Computed values

[r2SCAN] orthorhombic CaZn2 (space group Imma, orthorhombic), r²SCAN geometry, a < b < c setting: mean Fermi velocity = 6.73 ×10⁵ m/s
[r2SCAN] tetragonal CaPt2Ge2 (space group P4/nmm, tetragonal), r2SCAN lattice parameters and atomic positions: mean Fermi velocity = 6.57 ×10⁵ m/s
[r2SCAN] Heusler Cu2ZrAl, r2SCAN lattice parameters and atomic positions: mean Fermi velocity = 7.53 ×10⁵ m/s
[r2SCAN] C14 ScOs2, r2SCAN lattice parameters and atomic positions: mean Fermi velocity = 3.69 ×10⁵ m/s
[r2SCAN + SOC] orthorhombic BaGe (space group Cmcm, orthorhombic), at the r2SCAN equilibrium geometry, lattice constants ordered c < a < b: mean Fermi velocity = 4.92 ×10⁵ m/s
[HSE06] tetragonal Nb4N5 (space group I4/m, tetragonal), r2SCAN lattice parameters and atomic positions: mean Fermi velocity = 9.27 ×10⁵ m/s
[HSE06] SrOs2P2 (space group I4/mmm), r2SCAN structure: mean Fermi velocity = 6.57 ×10⁵ m/s
[r2SCAN] pyrite-type NiAs2 (space group Pa-3, cubic), r2SCAN lattice parameters and atomic positions: mean Fermi velocity = 4.04 ×10⁵ m/s